First-principles data

| compound | symmetry | theory | superconducting Tc within the isotropic approximation to Eliashberg theory [K] |
|---|---|---|---|
| tetragonal ZrAl | P4/mmm, #123 | isotropic Eliashberg theory in PBEsol | 1.5 |
| L10 PtCd | - | isotropic Eliashberg theory in PBEsol | 0.0 |